Simulation summary

Ta6InSb (Pm-3, #200) / r2SCAN meta-GGA / atomic volume: 18.5 Å³/atom
W13Mo12Se24S26 (P-6, #174) / HSE06+D3 / E_form: -0.81 eV atom⁻¹
CsSn3As3 (Pnma, #62) / HSE06 hybrid DFT / calculated E_g (direct): 1.38 eV / density: 5.10 g/cm^3 / energy relative to competing phases: -70 meV per atom
chalcopyrite BeSiAs2 (I-42d) / r2SCAN meta-GGA / E_form: -0.30 eV atom⁻¹